Calculated properties

Q: What does r²SCAN+rVV10 give for O3/α-cristobalite SiO2(101) with 4.9 OCH3 nm⁻² (molecular adsorbate, areal density 0.61 nm⁻²) (remark: at best metastable, as a reacted form is lower in r2SCAN+rVV10)?
A: The minimum non-bonding O···O separation, adsorbate to surface is 2.78 Å and the largest Δr(O–O) upon adsorption is 0.007 Å.